| Formula | System | Method | Remark | Result |
|---|---|---|---|---|
| F in place of one Ti atom in the top plane of the Si/Ti-terminated C54-TiSi2(131) surface | axes a < b < c, F relaxes off the site | r²SCAN+rVV10 on rescaled rev-vdW-DF2 geometries | the same calculation in rev-vdW-DF2 missed its lab check on pure metals; metastable, as the impurity lies lower away from the site | substitution energy ΔE_sub (F source: HF gas minus 0.5 H2, Ti sink: solid Ti) 0.67 eV |
| Zn substituting for one Ni atom at a depth of 3.3 Å in Ni/Si-terminated NiSi(010) | axes chosen so that b < a < c | r²SCAN+rVV10 on rescaled rev-vdW-DF2 geometries | the same calculation in rev-vdW-DF2 missed its lab check on pure metals | Zn-for-Ni substitutional energy E_subst (reference states: pure solid Zn, pure ferromagnetic solid Ni) 2.07 eV; E_seg (vs. equivalent site 5.0 Å deep, negative when this site is preferred) -0.07 eV |
| Sn_Ru in the outermost atomic layer of Ru(0001) | - | BEEF-vdW on rescaled rev-vdW-DF2 geometries | the same calculation in rev-vdW-DF2 missed its lab check on pure metals | E_f(Sn_Ru) with μ_Sn from solid α-Sn and μ_Ru from solid Ru -1.67 eV; E_seg (vs. equivalent site 4.2 Å deep, negative when this site is preferred) -2.38 eV |
| substitutional Cl at the Ni site 0.2 Å below the Al/Ni-terminated NiAl(110) surface | Cl moves off-site on relaxation | RPBE on rescaled rev-vdW-DF2 geometries | the same calculation in rev-vdW-DF2 missed its lab check on pure metals | substitutional defect formation energy E_f (Cl source: gaseous HCl − ½ H2, Ni sink: ferromagnetic solid Ni) 0.10 eV; E_seg (vs. equivalent site 4.2 Å deep, negative when this site is preferred) -4.47 eV |
| Al-terminated γ-TiAl(110) with one Al atom replaced by Ti at a depth of 2.7 Å | indexed on the four-atom unit cell | rev-vdW-DF2 | this method missed its lab check on pure metals | substitution energy of Ti for Al relative to bulk Ti and bulk Al 0.98 eV; E_seg (vs. equivalent site 5.5 Å deep, negative when this site is preferred) 0.06 eV |
| Ru in place of one Si atom 4.2 Å below the Si-terminated TaSi2(10-12) surface | - | RPBE on rescaled rev-vdW-DF2 geometries | the same calculation in rev-vdW-DF2 missed its lab check on pure metals | substitution energy of Ru for Si relative to bulk Ru and bulk Si 1.56 eV |
| substitutional As at the Ru site 2.1 Å below the Al/Ru-terminated RuAl(110) surface | - | BEEF-vdW on rescaled rev-vdW-DF2 geometries | the same calculation in rev-vdW-DF2 missed its lab check on pure metals | substitutional impurity formation energy (μ_As set by gaseous AsH3 minus 3/2 H2, μ_Ru by bulk solid Ru) 0.20 eV; E_seg (vs. equivalent site 4.2 Å deep, negative when this site is preferred) -0.46 eV |
| Ge in place of one Si atom 3.0 Å below the Co/Si-terminated CoSi(100) surface | - | RPBE on rescaled rev-vdW-DF2 geometries | the same calculation in rev-vdW-DF2 missed its lab check on pure metals; the clean slab may be magnetic | substitution energy of Ge for Si relative to bulk Ge and bulk Si 1.00 eV |
| Ni substituting for one W atom at a depth of 3.1 Å in W(100) | - | BEEF-vdW on rescaled rev-vdW-DF2 geometries | the same calculation in rev-vdW-DF2 missed its lab check on pure metals | substitution energy relative to bulk W and ferromagnetic bulk Ni 1.26 eV; E_seg (vs. equivalent site 4.6 Å deep, negative when this site is preferred) 0.09 eV |
| N in place of one Si atom in the top plane of the Mo/Si-terminated tetragonal MoSi2(110) surface | N moves off-site on relaxation | BEEF-vdW on rescaled rev-vdW-DF2 geometries | the same calculation in rev-vdW-DF2 missed its lab check on pure metals | substitutional impurity formation energy (μ_N set by gaseous NH3 minus 3/2 H2, μ_Si by bulk solid Si) 1.57 eV; E_seg (vs. equivalent site 4.5 Å deep, negative when this site is preferred) -2.57 eV |
| stepped Rh(211) slab with one Ag-for-Rh substitution in its topmost atomic plane | - | BEEF-vdW on rescaled rev-vdW-DF2 geometries | the same calculation in rev-vdW-DF2 missed its lab check on pure metals | substitution energy of Ag for Rh relative to bulk Ag and bulk Rh -0.39 eV; E_seg (vs. equivalent site 4.5 Å deep, negative when this site is preferred) -1.54 eV |
| Sn_Ir in the outermost atomic layer of Ir(111) | - | rev-vdW-DF2 | this method missed its lab check on pure metals | E_f(Sn_Ir) with μ_Sn from solid α-Sn and μ_Ir from solid Ir -1.42 eV; E_seg (vs. equivalent site 4.4 Å deep, negative when this site is preferred) -2.20 eV |